DFT results

Formula, Space group, Theory, Result
PtBa3As4, Immm, HSE06, calculated bandgap energy 0.10 eV
ZnCoO(PO4), P-1, r2SCAN+U shifted to the HSE06 gap, calculated onset–gap separation (E_onset − E_gap) 0.10 eV; optical absorption edge at 10 μm⁻¹ (direct transitions only) 2.90 eV; direct-transition absorption coefficient α(589 nm) 0.00 per μm; maximum theoretical PV efficiency for a 0.5-micrometer-thick absorber (direct absorption only) 7.6 %
In2Y2Ca, P4/mbm, r²SCAN, magnetic moment at the Ca site 0.11 Bohr magnetons; magnetic moment at the Y site 0.15 Bohr magnetons
Co2SiP, P21/c, r²SCAN, atomic volume 11.3 A^3/atom